Computed values

* initially bare TiN(100) slab with O in place of N at 5.6 per nm², recoil ejection of TiO from the surface, outward-normal kick to the whole TiO group incl. shared ligands, 3 Ti-N, 1 Ti-O and 4 O-Ti bonds to the surface, Ti 0.27 Å below the highest atom, 0.71 nm² cell, 0 K, one trajectory, 11.17 eV recoil: r2SCAN molecular dynamics kinetic energy of the TiO along the normal (at 101.69 fs) 1.00 eV, kinetic energy of the TiO along the normal (at 132.32 fs) 0.80 eV, kinetic energy of the TiO along the normal (at 166.22 fs) 0.75 eV